Calculated properties

Within DFT (PBEsol), BaPt₂ (Fd3̄m, No. 227) (wavelength: 633, thickness: 10) is found to have a yellowness b* of 23, a chroma C* of 24, a share of sunlight that a flat surface absorbs of 46 %, a transmittance of daylight through a film 10 nm thick of 21 %, a width of the hyperbolic range of photon energy of 0.00 eV and a contrast of the reflectance between polarisations at 633 nm of 0 points.
Within DFT (r2SCAN), NaHfSe2 (P-3m1) (wavelength: 633, thickness: 10) is found to have a yellowness b* of -16, a chroma C* of 20, a share of sunlight that a flat surface absorbs of 61 %, a share of daylight that a film 10 nm thick passes of 78 % and a width of the hyperbolic range of photon energy of 0.79 eV.
Within DFT (PBEsol), PbNb₂CF₂ (P3̄m1, No. 164) (wavelength: 633, thickness: 10) is found to have a yellowness b* of 2, a chroma C* of 5, a share of sunlight that a flat surface absorbs of 37 %, a share of daylight that a film 10 nm thick passes of 43 % and a width of the hyperbolic range of photon energy of 1.04 eV.
Li₆Au₇Al₁₆ (Fm3̄m, No. 225) (wavelength: 633, thickness: 10) was studied in DFT (PBEsol), where its yellowness b* equals -3, its chroma C* equals 3, its share of sunlight that a flat surface absorbs equals 37 %, its transmittance of daylight through a film 10 nm thick equals 14 %, its width of the hyperbolic range of photon energy equals 0.00 eV and its contrast of the reflectance between polarisations at 633 nm equals 0 points.